Formula & System & Functional & Remark & non-dissociative adsorption energy (negative if bound) [eV] \\
\hline
amorphous Si3N4 with 4.3 NH2 and 4.3 NH per nm² & tetrakis(dimethylamido)molybdenum adsorbed, 1.16 nm² cell & rev-vdW-DF2//r2SCAN+rVV10 & not checked against measurements; one patch of a glass that a learned potential made; the reference surface relaxed to a lower form; the slab has a lower form & -0.71 \\
bare Ru(0001) & butylphosphonic acid adsorbed, 1.01 nm² cell & r2SCAN+rVV10 & - & -1.78 \\
bare W(110) & MoCl5 adsorbed on a full inhibitor layer of pyridine (bound by pyridine → C5H4N* + ½ H2; 4.7 per nm²), 1.48 nm² cell & r2SCAN+rVV10 & not checked against measurements; the adsorbed precursor is ionized, so this holds only at about one per cell & -2.27 \\
a-SiO$_{2}$ with a surface OH coverage of 4.1 per nm² & tricarbonyl(1,3-cyclohexadiene)ruthenium adsorbed on a full inhibitor layer of bis(dimethylamino)dimethylsilane (bound by SiMe2(NMe2)2 + H* → SiC4H12N* + C2H7N; 2.1 per nm²), 1.45 nm² periodic slab model & ωB97M-V//r2SCAN+rVV10 & not checked against measurements; one patch of a glass that a learned potential made; the slab has a lower form & -0.81 \\
a-Al$_{2}$O$_{3}$ with a surface OH coverage of 7.2 per nm² & trimethylaluminium adsorbed on a full inhibitor layer of bis(dimethylamino)dimethylsilane (bound by SiMe2(NMe2)2 + H* → SiC4H12N* + C2H7N; 1.8 per nm²), less one molecule per cell,, 1.11 nm² periodic slab model & optB88-vdW//r2SCAN+rVV10 & not checked against measurements; includes a rearrangement of the surface; one patch of a glass that a learned potential made; the slab has a lower form & -1.75 \\